[PBEsol] Sc5Ru4In (P4/mmm), (110) surface, 6.8 Å film: surface energy per unit area = 1.94 J/m2
[SevenNet-0 (machine-learned potential)] Cd₂MgS₂Se (Cm): Voigt–Reuss–Hill shear modulus = 13.87 GPa, VRH Young's modulus = 38.00 GPa, VRH Poisson's ratio = 0.370, polycrystalline longitudinal sound velocity = 4.036 km s⁻¹, transverse sound velocity vt of the polycrystalline aggregate = 1.835 km s⁻¹, Debye temperature derived from elastic moduli = 207.0 K
[r2SCAN] Zn₂PdTi (F-43m), (110)-oriented surface, 4.3 Å thin film: surface energy per unit area = 1.55 J/m2
[HSE06] Ir₃Hf₂Mg (P4/mmm), (110)-oriented surface, 6.7 Å thin film (remark: doubtful: it includes the strain energy of another functional's geometry): surface energy per unit area = 2.02 J/m2
[MACE-MPA-0 (machine-learned potential)] CrB₄ (chromium tetraboride) (Pnnm): Voigt–Reuss–Hill shear modulus = 233.1 GPa, VRH Young's modulus = 565.2 GPa, VRH Poisson's ratio = 0.212, polycrystalline longitudinal sound velocity = 12.28 km s⁻¹, transverse sound velocity vt of the polycrystalline aggregate = 7.420 km s⁻¹, Debye temperature derived from elastic moduli = 1249 K
[LDA] MgZn3In4As4Se4 (R3m) (remark: doubtful: it includes the strain energy of another functional's geometry): heat of formation = -0.43 eV/atom
[rev-vdW-DF2] Al₆Ni₃Co₂Ru (I4mm): mean density of states in a window of roughly ±0.4 eV centred on EF = 0.526 states/eV per atom, degree of spin polarisation around EF = -0.14 %, maximum site-projected spin moment = 0.072 μ_B
[HSE06] Hg₆SeTe₅ (P2), neutral tellurium vacancy defect (site 1 of 3), 24-atom supercell: calculated largest spacing between adjacent energy levels near the Fermi level = 1.502 eV, calculated occupied-unoccupied gap = 1.502 eV
[PBEsol+DMFT] W₃VCN₃ (P3m1), neutral nitrogen interstitial, 32-atom supercell: largest long-lived d-shell local moment in the paramagnetic state = 0.046 μ_B, maximum equal-time d-shell moment = 1.712 μ_B
[PBEsol] GaSiTe₄ (I-4), gallium-site aluminum, site fraction 1/8: mean density of states in a window of roughly ±0.4 eV centred on EF = 0.531 states/eV per atom
[r2SCAN] Ca2Au2AsSb (P3m1): mean density of states in a window of roughly ±0.4 eV centred on EF = 0.133 states/eV per atom
[r2SCAN] MgSc2GeO6 (R3), neutral O interstitial, 40-atom cell: max. displacement of host atoms = 0.673 Å